| Crystal | Space group | Theory | Largest atomic moment [μB] | Magnetisation [T] | Size of the spin polarisation at Fermi level [%] | Lead of parallel spins over the best other order [meV per magnetic atom] |
|---|---|---|---|---|---|---|
| cubic Co₁₁Ni₁₂B₆ | Fm-3m | r²SCAN | 2.28 | 0.87 | 55 | 40 |